{"formula": "diamond cubic Si", "sg": "Fd-3m", "case": "Pt on Si's site, charge +1, spin 1/2, about C3v symmetry, nucleus: Si with 3 Si at 2.35 to 2.38 Å and 1 Pt at 2.36 Å, 3.93 Å from the atom with the most spin, mean of 3 alike", "xc": "HSE06", "integrated spin magnetization in the atom's Voronoi volume [electrons]": 0.047, "Np↑ − Np↓ in the atom's PAW sphere [electrons]": 0.009, "d contribution to the site's PAW-sphere spin magnetisation [electrons]": 0.005}
{"formula": "self-trapped holes (a peroxide at charge +2) in amorphous InGaZnO4 of low density (5.53 g/cm³)", "xc": "r²SCAN", "remark": "a learned potential made the glass; not checked against measurements, and a related check on crystals missed", "s.d. of the (+2/0) transition energy level across sites at the valence band maximum (VBM) [eV]": 0.17, "standard deviation of the (+2/0) charge transition level above the VBM, across sites at the top of the valence band [eV]": 0.20}